At the r2SCAN+rVV10 level, h-BN-like GaN with 16.7% Lu substitution on the cation sublattice, layers constrained to be planar (-1% biaxial strain relative to the wurtzite phase's (0001) plane, one Ga$_{40}$Lu$_8$N$_{48}$ SQS cell) shows an average AIM (Bader) charge of Ga of 1.67 e, an average AIM (Bader) charge of Lu of 1.96 e and an average AIM (Bader) charge of N of -1.71 e.